Computed values

| Crystal | System | Method | Remark | Arrhenius activation energy of molecular desorption (250 °C) [eV] | Log10 of the prefactor of molecular desorption in s⁻¹ (250 °C) | Log10 of the rate constant of molecular desorption in s⁻¹ (150 °C) | Log10 of the rate constant of molecular desorption in s⁻¹ (250 °C) | Log10 of the rate constant of molecular desorption in s⁻¹ (350 °C) |
|---|---|---|---|---|---|---|---|---|
| amorphous Si3N4 with 4.3 NH2 and 4.3 NH per nm² | HfCl4 adsorbed on a full inhibitor layer of 2,2,6,6-tetramethyl-3,5-heptanedione (enol) (bound by Hthd + NH2* → C11H19O2* + NH3; 1.7 per nm²), less one molecule per cell,, 1.16 nm² cell | transition-state theory on r2SCAN+rVV10 | not checked against measurements; one patch of a glass that a learned potential made; the reference layer relaxed to a lower form; the slab has a lower form; with estimated vibrations | 1.93 | 18.0 | -5.0 | -0.6 | 2.4 |